a-Al2O3 (7.2 OH/nm²), MoCl5 adsorbed on a full inhibitor layer of ethanethiol (bound by EtSH + OH* → C2H5S* + H2O; 4.5 per nm²), supercell area of 1.11 nm²
functional: optB88-vdW//r2SCAN+rVV10
remark: not checked against measurements; one patch of a glass that a learned potential made; the slab has a lower form
non-dissociative adsorption energy (negative if bound): -1.27 eV

amorphous InGaZnO4, O atom (bonded to 1 In, 1 Ga and 2 Zn; 2.73 Å from the defect) at an O vacancy holding two H (charge +2; as one H on metal and a hydroxyl; the missing O was bonded to 2 In, 1 Ga and 1 Zn; nearest metals Ga at 2.0 Å, In at 2.2 Å, Zn at 2.5 Å, In at 2.5 Å and Zn at 3.2 Å)
functional: HSE06 on r2SCAN geometries
remark: such values missed their lab check; a learned potential made the glass
nuclear quadrupole coupling constant C_Q of ¹⁷O: 3.46 MHz

Zr(NMe2)4 adsorbed on α-quartz SiO2(0001) with 9.7 geminal silanols per nm², coverage 0.70 per nm², intact
functional: rev-vdW-DF2//r2SCAN+rVV10
remark: the same calculation in r2SCAN+rVV10 missed its lab check; at best metastable, as a reacted form is lower in r2SCAN+rVV10
adsorption energy, defined as E(adsorbate/surface) − E(surface) − E(free adsorbate): -0.60 eV

a-HfO2 (6.7 OH/nm²), reaction [CH3O3S]* + Hf(NMe2)4 → NMe2* + [CH3O3S]Hf(NMe2)3* (Hf(NMe2)4 = tetrakis(dimethylamido)hafnium) at a full inhibitor layer of methanesulfonic acid (bound by MeSO3H + OH* → CH3SO3* + H2O; 4.2 per nm²), supercell area of 1.19 nm²
functional: rev-vdW-DF2//r2SCAN+rVV10
remark: not checked against measurements; in the adsorbed product the ligand only bridges to the surface; one patch of a glass that a learned potential made
ΔE, separated reactants → adsorbed products: 0.99 eV

HZO (HfZrO4) (Pc), Mn_Hf, net spin moment: 3 μB for charge 0, 4 μB for charge -1
functional: r2SCAN meta-GGA
remark: such energies were too low in their lab check
vertical luminescence energy for conduction-band electron capture, initial defect charge 0: 1.43 eV
vertical photoionization energy for electron emission from charge state -1: 4.05 eV

4H-SiC(0001) with bilayer steps and hydrogen termination, band of the C-H stretch of CH bonded to three Si (one mode per cell) at the reacting site before the step H* + H* → H2(g) (at an atom of a step's edge and the lower terrace's nearest (C-H and Si-H); with very narrow terraces), simulation cell of 2.6 nm²
functional: rev-vdW-DF2
harmonic vibrational frequency: 2925 cm^-1

SiI on Mo(110)
functional: rev-vdW-DF2
net atoms-in-molecules (AIM) charge of the adsorbate: -0.38 e
ΔΦ (after minus before adsorption) at one adsorbate per 1.12 nm²: 0.22 eV
wavenumber of the stiffest harmonic adsorbate mode: 450 cm^-1

Ru(0001)-(2×2) with 0.25 ML of O in hcp sites, surface Ru atom (bonded to H and 9 Ru; 1.2 Å below the adsorbate-free surface's top heavy atom) beside intact adsorbed AlH3(NMe3), adsorbed at an areal density of 0.99/nm²
functional: RPBE ΔSCF on r2SCAN+rVV10 geometries
remark: its lab check passed, but had no case like this; at best metastable, as a reacted form is lower
Ru 3d5/2 binding energy (referenced to the Fermi level, calibrated to one measured line): 279.68 eV
Ru 3d5/2 CLS relative to the substrate component: -0.31 eV

transition state of hydrogen in-diffusion at the aluminum-terminated RuAl(100) surface, H coverage 1.4 atoms/nm², between the most stable surface site and the most stable subsurface site up to 2.15 Å deep
functional: rev-vdW-DF2
perpendicular height of hydrogen measured from the outermost atoms of the clean surface: -0.98 Å
minimum H–Ru interatomic distance: 1.61 Å
minimum H–Al interatomic distance: 1.80 Å
H Bader charge: -0.56 e

a-In–Ga–Zn–O with cation ratio In:Ga:Zn = 1:1:2, O atom (bonded to 1 In, 1 Ga and 1 Zn; 3.12 Å from the defect) at interstitial H (charge +1; as a hydroxyl; nearest metals Zn at 2.3 Å, Ga at 2.4 Å, Ga at 2.7 Å, Zn at 2.9 Å and Zn at 3.1 Å)
functional: HSE06 on r2SCAN geometries
remark: such values missed their lab check; a learned potential made the glass; includes a lasting rearrangement of the glass
nuclear quadrupole coupling constant C_Q of ¹⁷O: 4.35 MHz

short-circuited Ru(0001)/Pca2_1-Hf0.5Zr0.5O2(111)/Ru(0001) heterostructure, 6 cation planes thick, ordered alloy, hcp Ru strained to fit the film, abrupt single-domain model, polarization counted from cubic fluorite, with 1/4 O added for each outermost cation at its top interface, polarized away from the top interface, planes counted from the interface that the polarization points away from
functional: r2SCAN+rVV10
remark: not checked against measurements
mean net Bader charge on the cations of cation layer 1: 2.61 e
mean net Bader charge on the cations of cation layer 2: 2.67 e
mean net Bader charge on the cations of cation layer 3: 2.67 e
mean net Bader charge on the cations of cation layer 4: 2.67 e
mean net Bader charge on the cations of cation layer 5: 2.67 e
mean net Bader charge on the cations of cation layer 6: 2.52 e

amorphous In-Ga-Zn oxide (In:Ga:Zn = 3:1:2), O atom (bonded to 3 In; to 2 In and 1 Zn without the defect; 2.57 Å from the defect) at interstitial H (charge -1; as H on metal; nearest metals Zn at 1.6 Å, In at 2.1 Å, Zn at 2.6 Å, Zn at 2.7 Å and Zn at 3.1 Å)
functional: HSE06 on r2SCAN geometries
remark: such values missed their lab check; a learned potential made the glass; usually not the lowest form at this charge
nuclear quadrupole coupling constant C_Q of ¹⁷O: 5.39 MHz

gaseous ZnC8H19NO, the monomer of Zn2(C6H14NO)2(Et)2 (C6H14NO has SMILES CC([O-])CCN(C)C), from the crystal with space group P-1, 2 formula units per primitive cell
functional: rev-vdW-DF2
dipole moment μ: 4.12 D
lowest harmonic frequency: 28 cm^-1

hydroxylated monoclinic ZrO2(-111), with 4.5 bridging OH per nm², reaction O-H* + Hf(MeCp)2Me(OMe) → O-Hf(MeCp)2Me* + MeOH (Hf(MeCp)2Me(OMe) = methoxo(methyl)bis(methylcyclopentadienyl)hafnium), 1.33 nm² cell, gas at 10 Pa
functional: transition-state theory on ωB97M-V//r2SCAN+rVV10
remark: r2SCAN+rVV10 missed its lab check on sticking probabilities; a lower path may exist; includes a rearrangement of the surface
activation energy for reaction out of the adsorbed state from the Arrhenius equation at 250 °C: 0.72 eV
log10(k/s⁻¹) from the adsorbed state at 250 °C: 6.6

V3B4 (Immm), (010) top surface, current in that plane and perpendicular to [100], single crystal with fully diffuse surfaces
functional: r2SCAN + a Boltzmann size-effect model
remark: not checked against measurements; its bulk resistivity comes from a calculation that missed its lab check
square-wire resistivity at 295 K and 5 nm linewidth: 29.3 μΩ-cm
square-wire resistivity at 295 K and 10 nm linewidth: 19.8 μΩ-cm
square-wire resistivity at 295 K and 20 nm linewidth: 15.0 μΩ-cm

aqueous cleavage of the Si-O bond of SiF-O at a corner of the cube Si8O12, whose other corners bear H (a cluster model of SiO2) by H3PO4, 1 M etchant, 3 more waters treated explicitly, associative channel
functional: ωB97M-V/SMD//B3LYP-D4
remark: this method missed its lab check; the change with temperature is unreliable
activation free energy at 80 °C (largest rise from the reactants or any earlier minimum): 90.3 kJ/mol
decadic logarithm of the Eyring–Polanyi rate per bond in s⁻¹ at 80 °C with etchant at 1 mol dm⁻³: -0.5
activation free energy at 160 °C (largest rise from the reactants or any earlier minimum): 108.6 kJ/mol
decadic logarithm of the Eyring–Polanyi rate per bond in s⁻¹ at 160 °C with etchant at 1 mol dm⁻³: -0.1